DFT results

When In7Te10 (R32, No. 155) is calculated with r2SCAN meta-GGA, the shear modulus is 10 GPa and the Young's modulus is 25 GPa.
When Hg4CdSe5 (I-4) is calculated with r2SCAN meta-GGA, the bulk modulus is 50 GPa.